We ran r²SCAN on CoSrGe3 [No. 65] and found that its states at the Fermi level per eV per atom of its element (Sr 4d) is 0.24, its states at the Fermi level per eV per atom of its element (Co 3d) is 1.12, its states at the Fermi level per eV per atom of its element (Ge 4s) is 0.041 and its states at the Fermi level per eV per atom of its element (Ge 4p) is 0.26.
When Au7MgBa2 [No. 115] is calculated with r²SCAN, the states at the Fermi level per eV per atom of its element (Ba 5d) is 0.61 and the states at the Fermi level per eV per atom of its element (Au 5d) is 0.084.